First-principles data

At the r²SCAN level, NbNaSe3 (space group R-3) shows a lowest optical phonon at the zone centre (negative if imaginary) of 38.00 cm⁻¹.
At the r²SCAN level, AgRb2Sb (space group Cmcm) shows a mean electron effective mass of 0.51 electron masses.
At the TPSS level, InAlMo2O8 (space group P-3m1) (+0.5% biaxial strain in the (0001) plane) shows a volume of 16.7 Å³ per atom.
According to WC, Ga2Au2CaSr (space group P-3m1) has a density of states within about 0.2 eV of the Fermi level of 0.535 states/eV per atom.